In3I2Cl [I4/mmm] by r2SCAN+rVV10 => V/N 37.7 Å³ per atom
Au4Sn3 [#220] by r2SCAN => V/N 21.4 Å³ per atom